Simulation summary

crystal; system; method; remark; result
bare Cu(111); inhibitor layer of diethyl sulfide (bound by Et2S → C4H9S* + ½ H2), 1.48 nm² cell; rev-vdW-DF2//r2SCAN+rVV10; "r2SCAN+rVV10 missed its lab check on layers' densities and losses; the full layer is unfavourable at 200 °C and 100 Pa"; maximum coverage before sites run out or added molecules gain over 0.5 eV less than the first 2.7 molecules per nm²
gas-phase reaction Zr(NCO)(OMe)3 → Zr(OMe)3 + NCO; -; a collision-limit estimate on CCSD(T)//PBE0-D3(BJ); not checked against measurements; "log10 of the upper-bound first-order rate constant (s⁻¹) in the high-pressure limit at 200 °C -36.4; log10 of the upper-bound first-order rate constant (s⁻¹) in the high-pressure limit at 300 °C -26.6; log10 of the upper-bound first-order rate constant (s⁻¹) in the high-pressure limit at 400 °C -19.7"